Calculated properties

We ran DFT (r2SCAN) on Mg6Ni2In (Immm, No. 71) and found that its ε1 at 633 nm is -11 and its imaginary permittivity ε″ at 633 nm is 24.

When CuMg(SeO4)2 (P21/c) is calculated with DFT (r2SCAN), the logarithmic derivative of the magnetic moment with respect to volume is -0.01 and the bulk modulus is 51.8 GPa.

When Cs3Ru2As3 (P21/m, No. 11) is calculated with r2SCAN+rVV10, the mean net atomic charge of Cs from Bader analysis is 0.67 e, the mean net atomic charge of Ru from Bader analysis is -0.09 e and the mean net atomic charge of As from Bader analysis is -0.62 e.

We ran DFT (r2SCAN) on cubic TbH3 and found that its 11 component of the elastic stiffness tensor in Voigt notation is 103 GPa, its 12 component of the elastic stiffness tensor in Voigt notation is 101 GPa and its 44 component of the elastic stiffness tensor in Voigt notation is 104 GPa.

We ran DFT (r2SCAN) on BaCuAl2 (R3m, No. 160) and found that its absolute value of the nuclear quadrupole coupling constant of copper is 15.6 MHz and its highest NQR transition frequency for Cu is 7.79 MHz.

When Pb3Ti2O7 (I4/mmm, No. 139) is calculated with DFT (r2SCAN), the average volume of lead atoms by Bader partitioning is 19.8 Å3, the average volume of titanium atoms by Bader partitioning is 6.7 Å3 and the average volume of oxygen atoms by Bader partitioning is 12.4 Å3.

When Ti3Sn2O10 (Cmm2, No. 35) is calculated with DFT (r2SCAN), the average volume of titanium atoms by Bader partitioning is 6.9 Å3, the average volume of tin atoms by Bader partitioning is 9.7 Å3 and the average volume of oxygen atoms by Bader partitioning is 12.6 Å3.

When AgIn4Sn4 (I-42m, No. 121) is calculated with DFT (r2SCAN), the shear modulus is 8.7 GPa, the elastic modulus is 24.7 GPa, the ν is 0.42, the crystal density is 7.04 g/cm3, the bulk modulus is 50.4 GPa and the elastic anisotropy (universal index) is 1.7.